Simulation summary

[DFT-r2SCAN] Si (Fd-3m), tensile loading in the [210] direction, uniaxial stress state: length of the most stretched Si–Si bond at 12.5% tensile strain = 2.473 Å, length of the most stretched Si–Si bond at 15% tensile strain = 2.499 Å, length of the most stretched Si–Si bond at 17.5% tensile strain = 2.525 Å, length of the most stretched Si–Si bond at 20% tensile strain = 2.552 Å, length of the most stretched Si–Si bond at 22.5% tensile strain = 2.572 Å, length of the most stretched Si–Si bond at 25% tensile strain = 2.593 Å